DD-RSH-CAM gives La(In) in zincblende InP (remark: this charge state isn't settled) a shortest La–P separation, defect charge +1 of 2.77 Å, an off-centre displacement of the La atom at charge +1 of 0.78 Å, a shortest La–P separation, defect charge 0 of 2.75 Å and an off-centre displacement of the La atom at charge 0 of 0.35 Å.